individual Ta adatom on Cu(110) at +3% (tensile) in-plane biaxial strain by r²SCAN+rVV10 (remark: the adatom is metastable, as it's lower once it enters or rearranges the surface) -> distance to the closest Cu atom at the energetically most favorable site 2.41 angstrom, height h at the preferred adsorption site, above the top atom of the clean surface 1.10 angstrom, Bader charge at the lowest-energy site 0.78 e, Hirshfeld spin moment (absolute value) of the adsorbed atom at its global-minimum adsorption site 1.10 μ_B